Calculated properties

When interstitial platinum in ordered Ga₀.₅Al₀.₅Sb (P4̄m2) (an ordered alloy) is calculated with HSE06 (remark: this charge state isn't settled), the nearest-neighbour Pt–Al distance, charge state +2 is 2.54 Å and the nearest-neighbour Pt–Al distance, charge state 0 is 2.51 Å.